Computed values

* (010)-oriented orthorhombic Cd2ZnSeTe2 surface in Imm2, film thickness 10.9 Å: GGA-PBE electron affinity (EA) 3.85 eV